Within GAM, Zr2CoSi2 [C2/m] is found to have a mean atomic volume of 15 Å3/atom.

Within LDA+SOC, ordered W0.5Mo0.5Ge0.5Si1.5 [P4/mmm] is found to have a calculated energy gap of 0.0 eV.

ZnGePAs [Cc] was studied in MS-PBEl, where its ΔHf equals -0.2 eV per atom.

TaAl2W3 [P4/mmm] was studied in DFT-LDA, where its density of states within about 0.2 eV of the Fermi energy equals 0.649 states/eV per atom.

WMoRu [P4/nmm] (on the lattice of NbMoRu) was studied in GGA-PBEsol, where its c-axis resistivity–mean free path product equals 29.62 10⁻¹⁶ Ω m².

ZrSn6 [Fm-3m] (on the lattice of ZrIn6) was studied in GGA-PBEsol (remark: doubtful: the k-mesh, or the interpolation on it, may be too coarse), where its density of states within about 0.2 eV of the Fermi energy equals 0.665 states/eV per atom.

gamma-P3N5 [Imm2] (-3% uniaxial strain along [100]) was studied in r²SCAN, where its maximum distance from N to its first-shell neighbors equals 1.715 Å and its mean transverse strain ε_trans equals 0.249 %.

Al8N5P3 [P3m1] was studied in r²SCAN, where its ΔHf equals -1.0 eV per atom.

Within r2SCAN+rVV10, RuAl5 [P4/mmm] is found to have a c-axis resistivity–mean free path product of 16.28 10⁻¹⁶ Ω m².

Within SevenNet-l3i5 (machine-learned potential), In2GeBr2I2 [C2/m] is found to have a Hill shear modulus of 3.99 GPa, a Young's modulus (Voigt–Reuss–Hill average) of 10.75 GPa, a Poisson's ratio (Voigt–Reuss–Hill average) of 0.349, a polycrystalline longitudinal sound velocity of 1.941 km/s, a vt (polycrystal) of 0.935 km/s and a Debye characteristic temperature from elastic data of 93.70 K.

Within optB88-vdW, Mn3Al2Sn [P-3m1] is found to have a magnetization M of 1.3 μB/atom.

Ti4NiAu [P4/mmm] was studied in vdW-DF3-opt2, where its mean atomic volume equals 16 Å3/atom.